DFT results

PaPtSi (I41md)
functional: r²SCAN
largest site-resolved magnetic moment: 0.24 μ_B
saturation magnetisation μ_0M_s: 0.07 T
absolute DOS spin polarization at E_F: 21 %
magnetic energy difference ΔE = E_other − E_FM (lowest-energy other order): 1.8 meV per magnetic atom